Simulation summary

RbKMgH4 (I4mm), neutral K interstitial, 63-atom cell by DFT-HSE06 (remark: doubtful: the k-mesh, or the interpolation on it, may be too coarse) → theoretical max. energy gap near EF 4.064 eV
Si3Ti2V(010) slab (Amm2), 5.6 Å slab by BLYP → DOS near EF (about ±0.2 eV) 0.773 states/eV per atom
NbS6Se2Sn2V (Cm) by DFT-r2SCAN → net magnetization 0.17 μB/atom
LaN2OTa(010) slab (P21/m), 5.8 Å slab by TM → ionization potential (IP) 4.15 eV